Computed values

- PbSiAs$_{2}$ in No. 160, at p = 4.5 GPa: r2SCAN+D3(BJ) lattice constant a 3.757 Å, lattice constant c 25.00 Å, density 6.278 g/cm³, mean distance to the nearest neighbour 2.406 Å, shortest distance from As to its first shell of neighbours 2.271 Å, longest distance from As to its first shell of neighbours 2.395 Å
- α-silicon nitride, ε$_{biax}$ = -0.5% in the (0001) plane: GFN1-xTB (tight binding) energy relative to the unstrained cell 0.634 meV/atom, mean in-plane stress, positive in tension -1.742 GPa
- selenium (Se) in No. 51, ε$_{biax}$ = +1.5% in the (010) plane: MS2 density of states within about 0.2 eV of the Fermi level 0.506 states/eV per atom
- intermetallic AuAgPb$_{3}$ in No. 5, uniaxial strain ∥ [001]: -4.5%, transverse dimensions constant: DFT (LDA) density of states within about 0.2 eV of the Fermi level 0.406 states/eV per atom
- CSi$_{3}$ in No. 156: DFT-PBEsol density of states within about 0.2 eV of the Fermi level 0.245 states/eV per atom, mean Fermi velocity 5.528 10⁵ m/s
- Ni$_{6}$GeSi$_{5}$ in No. 25, ε$_{biax}$ = -2.4% in the (001) plane: PET-OMat-S (machine-learned potential) volume 11.5 Å³/atom
- PbSiGeC in R3m: DFT-PBE density 6.460 g/cm³, mean distance to the nearest neighbour 2.133 Å, lattice constant a 3.874 Å, lattice constant c 18.98 Å, mean distance from the Pb site to its 3 nearest neighbours 2.382 Å
- tungsten molybdenum nitride W$_{5}$Mo$_{2}$N$_{7}$ in No. 187, at p = 2 GPa: MACE-MPA-0 (machine-learned potential) volume 9.8 Å³/atom
- Li$_{2}$TaOF$_{5}$ in No. 144: SevenNet-l3i5+D3(BJ) (machine-learned potential) lowest optical phonon at the zone centre (negative if imaginary) 60.60 cm⁻¹
- ordered InTe$_{0.5}$S$_{0.5}$ in No. 69, ε$_{biax}$ = +1% in the (001) plane: rSCAN energy relative to the unstrained cell 0.968 meV/atom, mean in-plane stress, positive in tension 0.524 GPa
- Sn2Co in I4/mcm: DFT-PBEsol formation energy -0.15 eV/atom
- LuScSi$_{2}$O$_{7}$ in No. 5: HSE03 computed band gap 6.44 eV